Simulation summary

Sr2Ni2Ru2Si3Ge (C2), -0.75% biaxial strain in the (001) plane by PBEsol => lowest optical phonon at the zone centre (negative if imaginary) 113.3 cm⁻¹
FeTe (P63/mmc, No. 194), at the lattice parameters of PdTe by PBEsol => lowest optical phonon at the zone centre (negative if imaginary) -94.57 cm⁻¹
ScTiZr6Cu4 (I4mm, No. 107), -2.4% equibiaxial strain in (001) by PBEsol => lowest optical phonon at the zone centre (negative if imaginary) 77.09 cm⁻¹
Hf4C2AsTe (P-6m2, No. 187) by SevenNet-l3i5 (machine-learned potential) => lowest optical phonon at the zone centre (negative if imaginary) 47.89 cm⁻¹